tetragonal WPt₃ (I4/mmm, No. 139) | GGA-PBE | average volume per atom 15.5 Å³/atom